Ho5Ni2Bi [I4/mcm, #140] by DFT-r2SCAN -> theoretical density 9.88 g/cm3, E_hull (compound itself excluded from the hull) 17 meV per atom, N(E_F) 0.79 per eV per atom
Cs2Ni2RhSe4 [C2/m, #12] by DFT-HSE06 -> E_f -0.87 eV/atom